formula	space group	theory	remark	result
Ir₆YSi₄	P6̄m2	r²SCAN	-	permittivity at 633 nm (ε1) 9.6; permittivity at 633 nm (ε2) 21
Sr5Mg2Zn	Pbam	r²SCAN	metallic, and in good metals electrons carry most of the heat	bulk over shear modulus 1.55; longitudinal sound speed 3.36 km/s; transverse sound speed 1.98 km/s; mean sound speed 2.19 km/s; Debye temperature 192 K; minimum lattice thermal conductivity 0.35 W/(m K)
Pd₂Hf₃Si₄	C2/m	r²SCAN	-	mean Bader basin volume (Hf) 14.0 Å³; mean Bader basin volume (Pd) 19.1 Å³; mean Bader basin volume (Si) 16.4 Å³
Fe₂SrAs₂	I4/mmm	r²SCAN	-	resistivity times mean free path along worst axis 187 ×10⁻¹⁶ Ω m²
Cs4SrU3O12	Im-3m	r²SCAN	-	mean Bader basin volume (Cs) 29.2 Å³; mean Bader basin volume (Sr) 17.0 Å³; mean Bader basin volume (U) 14.5 Å³; mean Bader basin volume (O) 14.6 Å³
InGdBa₃S₆	R3̄c	r2SCAN+rVV10	-	electrons per atom (filled shells, Ba 5p) 6.0; band centre from the valence band top (filled shells, Ba 5p) -11.77 eV; electrons per atom (filled shells, Gd 5d) 1.8; electrons per atom (filled shells, Gd 4f) 7.1; band centre from the valence band top (filled shells, Gd 4f) -3.90 eV; electrons per atom (filled shells, In 5s) 0.9
Ba2Pt6SiB	R-3m	r²SCAN	-	mean interband ε2 from 800 to 2500 nm 33
CePb₃Li₂Se₆	C2/m	r2SCAN+rVV10	-	energy above hull 33 meV/atom; cohesive energy 3.89 eV/atom; density 6.65 g/cm³; formation energy with spin-orbit coupling -1.081 eV/atom
CoAuSn4	P4/mmm	r²SCAN	-	shear modulus 23.6 GPa; Young's modulus 64.5 GPa; Poisson ratio 0.36; density 9.09 g/cm³; hydrostatic bulk modulus 79.7 GPa; universal anisotropy index 0.47
TlMgCe	P6̄2m	r²SCAN	-	elastic constant (C11) 87.9 GPa; elastic constant (C12) 25.7 GPa; elastic constant (C13) 33.8 GPa; elastic constant (C33) 94.7 GPa; elastic constant (C44) 48.3 GPa
Rb2TcI4Br2	C2/m	r2SCAN+rVV10	-	sizes of spin moments (with spin-orbit coupling, Tc) 2.21 μB
SrRhB₂O₆	R3̄	r²SCAN	-	plasma frequency 0.99 eV; rms Fermi velocity 1.07 ×10⁵ m/s; resistivity times mean free path 64.6 ×10⁻¹⁶ Ω m²; lowest plasma frequency 0.42 eV; highest plasma frequency 1.18 eV; resistivity times mean free path along best axis 47.8 ×10⁻¹⁶ Ω m²
Y3Co7Ga2	R-3m	r²SCAN	-	largest spin moment within a sphere 1.83 μB
Cu₂Co₇Zr₃	R3̄m	r²SCAN	-	volume 14 Å³/atom
PuCaO₄	R3̄m	r2SCAN+U	-	mean Bader charge (Ca) 1.63 e; mean Bader charge (Pu) 2.71 e; mean Bader charge (O) -1.08 e
Rb3BeH5	I4/mcm	HSE	-	calculated least direct gap 4.49 eV; calculated band gap with spin-orbit coupling 4.46 eV
V2C	Pbcn	r²SCAN	-	elastic constant (C44) 123 GPa; elastic constant (C55) 129 GPa; elastic constant (C66) 139 GPa
Al₃Ru₂Mg	P4/mmm	r²SCAN	-	reflectance (450 nm) 45 %; reflectance (550 nm) 48 %; reflectance (633 nm) 47 %; reflectance (650 nm) 47 %
SmPrK₂S₄	P2/m	r2SCAN+rVV10	-	energy of formation -2.2 eV/atom
ThRb₂Cl₈	C2/m	r²SCAN	-	r2SCAN gap without the coupling 3.20 eV
MgNa₂B₄N₄H₂₀	I4₁/a	r²SCAN	-	electron density of states mass 1.3 m_e; effective density of conduction states at 300 K 3.6e+19 per cm³; distance to the next conduction band 0.71 eV; hole mass 7.0 m_e; hole density of states mass 15 m_e; effective density of valence states at 300 K 1.4e+21 per cm³
MgGaTe3	P21/m	r2SCAN+rVV10	-	states at the Fermi level per eV per atom of its element (Ga 4s) 0.11; states at the Fermi level per eV per atom of its element (Ga 4p) 0.082; states at the Fermi level per eV per atom of its element (Te 5s) 0.011; states at the Fermi level per eV per atom of its element (Te 5p) 0.18
Ta2Ru3Ge	P4/mmm	r²SCAN	-	mean Bader basin volume (Ta) 13.3 Å³; mean Bader basin volume (Ru) 16.9 Å³; mean Bader basin volume (Ge) 12.4 Å³
Ir₃La₈Te₄S	R3̄m	r2SCAN+rVV10	-	nearest neighbours (La–Ir) 2.91 Å; nearest neighbours (La–S) 3.01 Å; nearest neighbours (La–Te) 3.25 Å